DFT results

Ca₂Ga₂Al₂Se₃S₅ in P1
functional: DFT (r2SCAN)
mean interatomic distance between selenium and its 2 nearest neighbouring atoms: 2.396 Å

K₄Pt₂SeS₃ in C2
functional: DFT (r2SCAN)
mean interatomic distance between selenium and its 2 nearest neighbouring atoms: 2.480 Å
mean interatomic distance between sulfur and its 2 nearest neighbouring atoms: 2.377 Å

Ga₂SeTe₂ in Cc
functional: DFT (r2SCAN)
mean interatomic distance between selenium and its 2 nearest neighbouring atoms: 2.354 Å

SiSeO in I2₁2₁2₁
functional: DFT (r2SCAN)
mean interatomic distance between selenium and its 2 nearest neighbouring atoms: 2.260 Å

Ga2SbTe2Se2 in Cm
functional: DFT (r2SCAN)
mean interatomic distance between selenium and its 2 nearest neighbouring atoms: 2.433 Å
mean interatomic distance between tellurium and its 2 nearest neighbouring atoms: 2.646 Å

AgBSe₂ in C2/c
functional: DFT (r2SCAN)
mean interatomic distance between selenium and its 2 nearest neighbouring atoms: 2.068 Å

K₂Al₂SeS₃ in P1
functional: DFT (r2SCAN)
mean interatomic distance between selenium and its 2 nearest neighbouring atoms: 2.405 Å

KGaGeSeS₃ in P1
functional: DFT (r2SCAN)
mean interatomic distance between selenium and its 2 nearest neighbouring atoms: 2.395 Å

Ge₃Se₄O₂ in P1
functional: hybrid DFT (HSE06)
mean interatomic distance between selenium and its 2 nearest neighbouring atoms: 2.375 Å

BaAg2HfSe2S2 in C2
functional: DFT (PBEsol)
mean interatomic distance between selenium and its 2 nearest neighbouring atoms: 2.515 Å
mean interatomic distance between sulfur and its 2 nearest neighbouring atoms: 2.417 Å

Na2CdGeSe3S in Cm
functional: DFT (PBEsol)
mean interatomic distance between selenium and its 2 nearest neighbouring atoms: 2.533 Å
mean interatomic distance between sulfur and its 2 nearest neighbouring atoms: 2.399 Å

ordered SiS₀.₅Se₁.₅ in Cm
functional: r2SCAN+D3(BJ)
mean interatomic distance between selenium and its 2 nearest neighbouring atoms: 2.277 Å